compound  space group  system  method  remark  result  experiment
vanadium cadmium chloride V₂CdCl₆  No. 12  two-dimensional (2D) nanosheet, 2 layers thick  DFT-r2SCAN  not the ground state  largest atomic spin magnetic moment 2.626 μ_B  -
As1 B1 Ba1 Ir2  No. 107  (100) facet, thickness t = 9.9 Å  DFT-HSE06  -  density of states within about 0.2 eV of the Fermi energy 0.287 states/eV per atom  -
CdCl2-type anhydrous magnesium chloride  -  -  PET-OMat-S+D3(BJ) (machine-learned potential)  -  formation enthalpy -2.15 eV per atom  formation enthalpy -641.83 kJ/mol (298 K)
intermetallic TmAu₂  No. 139  (001) facet, thickness t = 9.0 Å  DFT-PBEsol  -  surface energy per unit area 1.20 J m-2  -
Hf3AlN  Cmcm  Cd substituting for Al, 1 in 6  vdW-DF3-opt2  -  density of states within about 0.4 eV of the Fermi energy 0.539 states/eV per atom  -
ordered In₀.₆Ga₀.₄P  No. 5  Se-for-P substitution (Se(P)) (site 1 of 3), substitution level 1/15  DFT-r2SCAN  -  unit-cell parameter a 12.79 angstrom; b-axis length 5.746 angstrom; unit cell dimension c 9.111 angstrom; ⟨dNN⟩ (dopant site, 4-fold coordination) 2.644 angstrom; volumetric strain based on volume per atom 1.871 %  -
SrScSb  I4/mmm  Zr substituting for Sc, 1 in 10  DFT-HSE06  -  density of states within about 0.4 eV of the Fermi energy 0.766 states/eV per atom  -
AgSn5  Cmmm  -  DFT-PBEsol  doubtful: it relaxed to a cell whose proportions differ from the given one's by over 8%  V/N 24.7 Å³ per atom  -
Ga₂Te₅ (digallium pentatelluride)  -  two-dimensional (2D) nanosheet  DFT-PBEsol  -  ionization potential 4.88 eV  -
Ni3CuAl2  P4/mmm  neutral Ni-on-Cu antisite, 24-atom cell, from the pure elements  DFT-r2SCAN  -  energy of formation 0.20 eV  -
Li3AcBi2  P-3m1  (11-20) surface, 4.8 Å film  DFT-PBEsol  -  calculated Eg (direct) 0.998 eV  -
intermetallic Co₅NiCu  No. 160  -  r2SCAN+rVV10  -  net magnetic moment μ 1.41 μB/atom  -
Fe2Co  I4/mmm  (110) surface, 4.0 Å film  HSE12s  doubtful: the cells may be in different spin or electronic states, so their differences needn't come from the stated change  density of states within about 0.2 eV of the Fermi energy 0.446 states/eV per atom; spin polarisation in the vicinity of the Fermi level -32.00 %; largest atomic spin magnetic moment 3.419 μ_B  -
indium gallium phosphide In₂GaP₃  No. 146  -  HLE17  -  calculated max. energy gap near EF 1.046 eV; calculated E_gap (HOMO-LUMO) 1.046 eV  -
intermetallic Rh₂NiGa₃  No. 123  (101) facet, thickness t = 11.3 Å  DFT-HSE06  -  calculated E_gap 0.00 eV  -
ordered In₀.₅Al₀.₅P₀.₂₅As₀.₇₅  No. 156  (112̄0) facet, thickness t = 6.2 Å  DFT-HSE06  -  calculated Eg (direct) 1.734 eV  -
Ge2 Sc7 Te2  No. 44  -  PET-OMat-S (machine-learned potential)  -  V/N 22.6 Å³ per atom  -
nickel gallium nitride Ni₆Ga₂N  No. 225  -  DFT-r2SCAN  -  formation enthalpy -0.25 eV per atom  -
calcium magnesium oxide Ca₂MgO₃  No. 71  (010) facet, thickness t = 11.6 Å  DFT-r2SCAN  -  calculated Eg (direct) 3.541 eV  -
CoNi5Al9  R3  -  DFT-PBEsol  -  V/N 13.5 Å³ per atom  -
MgSc2MnO6  R-3  (11-20) surface, 10.5 Å film  DFT-PBEsol  -  net magnetic moment μ 0.30 μB/atom  -
Sr2AuBi  P4/mmm  neutral Sr vacancy, 32-atom cell  DFT-r2SCAN  -  density of states within about 0.4 eV of the Fermi energy 0.313 states/eV per atom  -
vanadium gallium carbide V₃GaC  No. 63  -  DFT (LDA)  doubtful: it includes the strain energy of another functional's geometry  formation enthalpy -0.47 eV per atom  -
platinum copper selenide Pt₄CuSe₈  No. 166  neutral Cu antisite on the Se site (Cu(Se)) (3-fold site), relative to the pure elements, supercell of 26 atoms  r2SCAN+SOC  doubtful: it includes the strain energy of another functional's geometry  energy of formation 2.28 eV  -